crystal  symmetry  functional  result
FeTi3S6  P-31c  r²SCAN  minimum titanium–sulfur bond distance d_min 2.42 Å; minimum iron–sulfur bond distance d_min 2.47 Å
BiIn2GaS6  No. 11  r2SCAN+rVV10  minimum gallium–sulfur bond distance d_min 2.24 Å; minimum indium–sulfur bond distance d_min 2.54 Å; minimum bismuth–sulfur bond distance d_min 2.66 Å
La2GeRuO8  No. 5  r²SCAN  minimum germanium–oxygen bond distance d_min 1.76 Å; minimum ruthenium–oxygen bond distance d_min 1.80 Å; minimum lanthanum–oxygen bond distance d_min 2.38 Å
SrGa2As2  No. 10  r²SCAN  nearest-neighbour spacing d(Ga–Ga) 2.41 Å; minimum gallium–arsenic bond distance d_min 2.50 Å; minimum strontium–arsenic bond distance d_min 3.08 Å